First-principles data

compound; space group; case; functional; remark; specific surface energy [J m⁻²]
(110)-oriented InNb₅ surface; P4/mmm, #123; 7.2 Å film; r2SCAN+rVV10; doubtful: it includes the strain energy of another functional's geometry; 2.35
(100)-oriented SnZnTl₂Se₄ surface; I4̄2m, #121; 12.0 Å film; DFT-HSE06; -; 0.14
(100)-oriented YBO₂Se surface; Cmc2₁, #36; 11.2 Å film; DFT-HSE06; -; 0.42
(010)-oriented RhAsS surface; Pca2₁, #29; 5.8 Å film; DFT-PBEsol; -; 1.50
(110)-oriented Al₃Ga₂O₈ surface; C2/m, #12; 14.5 Å film; DFT-HSE06; doubtful: it includes the strain energy of another functional's geometry; 1.66
MgZr2In; I4/mmm; (100) surface, 6.5 Å film; DFT-PBEsol; -; 1.52
Ti2MoGe2; P4/mbm; (100) surface, 13.2 Å film; DFT-r2SCAN; -; 2.34
NbCo3Al2; P4/mmm; (101) surface, 10.6 Å film; DFT-PBEsol; -; 2.98
Ca3CuIn3Si2; P-62m; (10-10) surface, 6.2 Å film; DFT-r2SCAN; -; 1.02
(101)-oriented AlRu₅Ti₄ surface; P4/mmm, #123; 8.9 Å film; DFT-PBEsol; -; 3.20
(010)-oriented Sc₃SbSe₂ surface; C2/c, #15; 17.6 Å film; DFT-HSE06; doubtful: it includes the strain energy of another functional's geometry; 0.84
(010)-oriented PbFrSb surface; C2/m, #12; 9.2 Å film; PET-MAD-S 1.6 (machine-learned potential); -; 0.29